{"formula": "AgGeSeS2", "sg": "C2/m", "case": "+1.5% biaxial strain in the (001) plane", "xc": "HSE12s", "N(E) within ~0.2 eV of EF [states/eV per atom]": 0.529}
{"formula": "cesium potassium palladium carbide (CsKPdC₂)", "sg": "P3m1", "xc": "HSE06", "CBM effective mass [m₀]": 0.56}